Within r2SCAN meta-GGA, an isolated 3.95 nm thick (111) slab of Rh [Fm-3m] (18 atomic layers thick, [10-1] transport at 300 K, states projected onto atom-centered spheres) (remark: magnetic here, unlike the bulk, perhaps spuriously; functionals differ widely on its moments) is found to have a fraction of the ballistic conductance carried by layer 1 from the top of 6.2 %, a fraction of the ballistic conductance carried by layer 2 from the top of 5.9 %, a fraction of the ballistic conductance carried by layer 3 from the top of 5.2 %, a fraction of the ballistic conductance carried by layer 4 from the top of 5.4 %, a fraction of the ballistic conductance carried by layer 5 from the top of 5.5 % and a fraction of the ballistic conductance carried by layer 6 from the top of 5.5 %. a shorted metal-ferroelectric-metal structure of Pca2_1 Hf0.5Zr0.5O2(001) with Mo(110) as top and bottom electrodes (8 cation layers thick, ordered cation sublattice, bcc Mo matched to the film's in-plane cell, single-domain model with abrupt interfaces, polarization taken relative to cubic fluorite, polarization pointing upward, one added H between cation layers 6 and 7 from the bottom, 1 H per 79 Å², neutral supercell, layer indices from the interface at the tail of P) was studied in r²SCAN+rVV10 (remark: not checked against measurements), where its cation–anion polar displacement along the film normal in cation plane 2 equals 0.25 angstrom, its cation–anion polar displacement along the film normal in cation plane 3 equals 0.27 angstrom, its cation–anion polar displacement along the film normal in cation plane 4 equals 0.27 angstrom, its cation–anion polar displacement along the film normal in cation plane 5 equals 0.27 angstrom, its cation–anion polar displacement along the film normal in cation plane 6 equals 0.30 angstrom and its cation–anion polar displacement along the film normal in cation plane 7 equals 0.35 angstrom. Within HSE06 ΔSCF on r²SCAN geometries, a Nb_Hf-H_i pair in monoclinic HfO2 (charge 0, atom: O with 1 Nb at 1.96 Å and 2 Hf at 2.09 to 2.18 Å, 2.0 Å from the defect) (remark: such values missed their lab check) is found to have an O 1s binding energy shift with respect to the corresponding site in the pristine bulk of 0.29 eV and a ΔEB(O 1s) relative to the perfect-crystal O site average of 0.03 eV. an isolated Mg adatom at the A-type step (square microfacet) of Pt(111) was studied in transition-state theory on PBEsol (remark: the same calculation in r2SCAN+rVV10 missed its lab check on barriers), where its terrace site-to-site jump frequency per path at 25 °C equals 2.5e+10 s⁻¹ and its terrace site-to-site jump frequency per path at 100 °C equals 6.7e+10 s⁻¹. Within HSE06 hybrid DFT, C on N's site with added H near the interface of Si3N4 on the polar faces of GaN (depth 6.0 Å in the GaN, N-polar (000-1) face against Si3N4, interface 2) (remark: one site in one model; not checked against measurements) is found to have an E_bind(H) referenced to H interstitial 4.9 Å deep in GaN, EF at valence-band maximum of GaN, positive for binding of 0.41 eV, a H binding energy, interstitial reference 4.9 Å into the GaN (positive = bound), EF at the GaN midgap of 0.41 eV and a binding energy (positive if bound) relative to interstitial H 4.9 Å into the GaN, Fermi level at the CBM of GaN of 0.41 eV. the aqueous oxidation of the Si-Si bond of Si(OH)3-SiH2PH2 (a cluster model of phosphorus-doped silicon) by H2O2 (3 additional explicit water molecules, 1 M etchant, stepwise oxidation) was studied in r²SCAN-D4/SMD//B3LYP-D4 (remark: this method missed its lab check), where its Gibbs free energy barrier at 25 °C (largest rise from the reactants or any preceding minimum) equals 62.2 kJ mol⁻¹ and its log10 of the Eyring rate constant per bond (s⁻¹) at 25 °C and 1 M etchant equals 1.9. the thermal (non-plasma) ABC-type ALD of Ni on Ni(111) with A = NiCp2, B = O2, C = CH3OH (doses: 10 Pa for 2 s then 100 Pa for 10 s then 100 Pa for 10 s, with 5 s purges) was studied in a mean-field microkinetic model on r²SCAN+rVV10//rev-vdW-DF2 (worse than guessing on published processes) (remark: this model missed its lab check; the model has no sink for the precursor's carbon, so any that stays limits growth; saturation is unsure, as dense layers rebuild the surface; self-limited growth), where its net growth per cycle (GPC) of Ni at 300 °C equals 1.7 atoms/nm² and its net growth per cycle (GPC) of Ni at 400 °C equals 0.86 atoms/nm². Hf0.5Zr0.5O2 in the tetragonal P42/nmc structure with Sr replacing 3.12% of the cations, charge-balanced by vacancies on 1.56% of the O sites (Zr16Hf15SrO63 SQS supercell, one configuration, matched to the polar phase's (111) plane at -2% biaxial strain, own lowest-energy orientation) was studied in DFT (PBEsol) (remark: the same calculation in r2SCAN+rVV10 missed its lab check; the tetragonal cell is distorted, and is tetragonal only on average), where its ΔE relative to the polar Pca2_1 film equals 10.6 meV per formula unit. Interstitial Pd in MgO [Fm-3m] (in the lowest form on its migration path) was studied in HSE06 hybrid DFT (remark: not checked against measurements), where its relaxation volume in charge state 0 equals 32.5 Å³. Within HSE06 on r²SCAN geometries, a Zn atom (neighbours O at 2.02, 2.04, 2.14 and 2.38 Å; H at 1.65 Å; nearest metal Ga at 2.82 Å; 1.65 Å from the defect) at an O vacancy with one H 2.3 Å away (charge -1; as H on metal; the missing O was bonded to 2 In and 1 Ga; the metals nearest to the vacant site are Ga at 1.4 Å, In at 1.8 Å, In at 2.2 Å, Ga at 3.3 Å and Zn at 3.5 Å) in amorphous InGaZnO4 quenched at 3 K/ps (remark: such values missed their lab check; a learned potential made the glass; metals trap two of the electrons, and in HSE06 such forms are almost never as stable as charge +1; the sign means little, as η is near 1) is found to have a ⁶⁷Zn quadrupolar coupling constant C_Q of -18.0 MHz and an electric-field-gradient (EFG) asymmetry η of 0.94. A Ga atom (neighbours O at 1.84, 1.86, 1.86 and 1.89 Å; nearest metal Ga at 3.22 Å; 2.24 Å from the defect) at interstitial H (charge +1; as a hydroxyl; nearest metals Ga at 2.2 Å, Ga at 2.4 Å, Ga at 2.5 Å, In at 2.9 Å and Ga at 3.3 Å) in amorphous In-Ga-O with In:Ga = 1:2 was studied in r2SCAN meta-GGA (remark: such values missed their lab check; a learned potential made the glass), where its NQCC C_Q for Ga-71 equals 17.2 MHz and its electric-field-gradient (EFG) asymmetry η equals 0.22. Within HSE06 ΔSCF, an O atom (bonded to 1 H at 0.98 Å, 1 Zn at 1.96 Å and 1 Ga at 1.99 Å; bonded to the added H; 1.7 Å into the amorphous InGaZnO4 from the interface) at Cu on Ga's site with added H (charge 0; spin moment 1 μB; 1.5 Å into the amorphous InGaZnO4 from the interface) in a stack of amorphous InGaZnO4 with an amorphous Al2O3 overlayer (remark: atoms' shifts narrowly missed their lab check; one small model of the interface; the mean of any spin-split line; includes a wider rearrangement of the stack) is found to have a core-level shift (CLS) of O 1s from its mean binding energy inside the pristine (defect-free) amorphous InGaZnO4 of 1.51 eV. Within HISS, an interfacial N dangling bond backed by two Si and one Ga, with H added, in Si3N4 on the polar faces of Al0.25Ga0.75N (within amorphous Si3N4, 1.3 Å from interface 1 (Al0.25Ga0.75N (0001), metal face, against Si3N4)) (remark: one site in one model; the carrier is trapped on other atoms nearby; a lower structure may be missing; a form with H as a separate proton is probably lower; not checked against measurements) is found to have a hydrogen binding energy (positive when bound, relative to the free atom) for a charge-conserving reaction at q = 0 of 4.54 eV. Within HSE06 hybrid DFT, V_Ga close to the coherent Al0.25Ga0.75N/GaN(0001) heterointerface, Al0.25Ga0.75N strained to GaN (1.6 Å inside GaN from its N-polar (000-1) interface with Al0.25Ga0.75N (interface 2), bonded to 4 N) (remark: one site in one model; this method missed its lab check) is found to have a -1/-2 CTL relative to the Al0.25Ga0.75N VBM of 2.01 eV, a (-1/-2) charge transition level below the CBM of Al0.25Ga0.75N of 1.71 eV, a -2/-3 CTL relative to the GaN VBM of 2.23 eV, a (-2/-3) charge transition level below the CBM of GaN of 0.99 eV, a -2/-3 CTL relative to the Al0.25Ga0.75N VBM of 2.42 eV and a (-2/-3) charge transition level below the CBM of Al0.25Ga0.75N of 1.29 eV. Within RPBE ΔSCF on r²SCAN+rVV10 geometries, a surface Pd atom (bonded to 9 Pd, and to Hf of the adsorbate; level with the adsorbate-free surface's top heavy atom; one of 2 alike) beside intact adsorbed Hf(NMe2)4 on adsorbate-free Pd(111) (areal coverage of 0.95 per square nanometer) (remark: its lab check passed, but had no case like this) is found to have a Pd 3d5/2 binding energy (referenced to the Fermi level, calibrated to one measured line) of 335.28 eV and a XPS chemical shift of Pd 3d5/2 from the substrate component of 0.20 eV. the gas-phase protolysis Sn(CH3)4 + HCOOH → Sn(HCOO)(CH3)3 + CH4 was studied in transition-state theory with Eckart tunneling on PBE0-D3(BJ)//ωB97X-D3(BJ) (remark: the same calculation in ωB97M-V missed its lab check on rates), where its common logarithm of the high-pressure limiting rate coefficient in cm³ molecule⁻¹ s⁻¹ at 100 °C equals -27.3, its common logarithm of the high-pressure limiting rate coefficient in cm³ molecule⁻¹ s⁻¹ at 200 °C equals -24.5, its common logarithm of the high-pressure limiting rate coefficient in cm³ molecule⁻¹ s⁻¹ at 300 °C equals -22.7 and its common logarithm of the high-pressure limiting rate coefficient in cm³ molecule⁻¹ s⁻¹ at 400 °C equals -21.3. A Zn atom (bonded to 4 O at 1.92 to 2.08 Å) (the higher in coupling of 2 such) in amorphous Ga-Zn-O with Ga:Zn = 1:5 (pristine structure from quench run 4) was studied in HSE06 on r²SCAN geometries (remark: such values missed their lab check; a learned potential made the glass), where its ⁶⁷Zn quadrupolar coupling constant C_Q equals 26.0 MHz. the nonpolar orthorhombic Pbcn polymorph of HfO2 at cation fractions of 3.12% Sr and 3.12% W (σ = 0, single SQS configuration, Hf30SrWO64) was studied in r²SCAN+rVV10, where its V per cation equals 36.43 Å³. Within ωB97M-V/SMD//B3LYP-D4, aqueous-phase hydrolysis of the B–N linkage in the cluster B(NH2)2-NHB(NH2)2 modelling boron nitride (associative mechanism, in pure water, 3 extra water molecules treated explicitly) (remark: this method missed its lab check) is found to have a ΔE_elec of the reactant complex vs. separated reactants of -46.3 kJ mol⁻¹, an electronic energy ΔE of the first TS (formation of the boron-oxygen bond) with the isolated reactants as zero of 41.8 kJ mol⁻¹, an electronic energy of INT1 (adduct) relative to the isolated reactants of -43.8 kJ mol⁻¹, an electronic energy of TS2 (H transfer) relative to the separated reactants of -10.7 kJ mol⁻¹, an electronic energy of the second reaction intermediate (adduct) measured from the reactants at infinite separation of -19.3 kJ mol⁻¹ and a ΔE(TS3, H transfer) relative to isolated reactants of -4.6 kJ mol⁻¹. a freestanding (010)-oriented antipolar Pbca Hf0.5Zr0.5O2 thin film with a thickness of 6 cation layers (orientation given in the axes of a 10.0 × 5.2 × 5.1 Å cell, Hf planes alternating with Zr planes, 2 HF per surface, in-plane cell area 51 Å²) was studied in r²SCAN on r²SCAN+rVV10 geometries (remark: not checked against measurements; sensitive to the arrangement of H), where its unsigned vacuum potential jump ΔV_vac between opposite faces equals 0.08 eV. A C atom (bonded to 1 C at 1.57 Å and 3 Si at 1.91 to 1.96 Å; 1.7 Å from the defect's centre; 5.2 Å into the 4H-SiC from the interface) at a Si vacancy (charge +1; spin moment 1 μB; 5.3 Å into the 4H-SiC from the interface) in a stack of SiO2 on 4H-SiC(11-20) was studied in PBEsol ΔSCF on HSE06 geometries (remark: atoms' shifts narrowly missed their lab check; one small model of the interface; the mean of any spin-split line; atoms move off their sites), where its C 1s core-level shift relative to the mean binding energy inside defect-free 4H-SiC equals 1.02 eV. An O atom (bonded to 4 In; 2.60 Å from the defect) at interstitial H (charge -1; as H on metal; nearest metals Zn at 1.7 Å, In at 1.9 Å, Zn at 2.6 Å, In at 3.2 Å and In at 3.3 Å) in amorphous oxide with a metal composition of In:Ga:Zn = 5:1:3 was studied in HSE06 on r²SCAN geometries (remark: such values missed their lab check; a learned potential made the glass; usually not the lowest form at this charge; includes a lasting rearrangement of the glass), where its ¹⁷O quadrupole coupling constant (C_Q) equals 2.65 MHz. Within r2SCAN meta-GGA, P-4m2 InAlP2 doped with 3.4×10^20 cm^-3 Ge on P sites (1.56% substitution) (chemically ordered alloy, periodic neutral impurities, r2SCAN lattice of the undoped host) (remark: not checked against measurements) is found to have a ⟨Δa/a⟩ expected on full cell relaxation of 0.081 %, a c-axis lattice strain upon cell relaxation of 0.243 %, a basal-plane strain upon cell relaxation of -0.001 %, a linear lattice dilation per unit dopant density of 2.37 Å³ and a calculated band gap change due to dopant-induced lattice strain alone of -0.004 eV. Random substitution of ruthenium by vanadium in Ru [P6_3/mmc] (mean over directions with stationary atoms, 3.1 defects for every 100 sites of the host lattice) was studied in PBEsol + Kubo-Greenwood, where its residual resistivity ρ0 equals 6.4 uOhm cm and its concentration-normalised residual resistivity of the defects equals 2.0 μΩ cm per % of sites.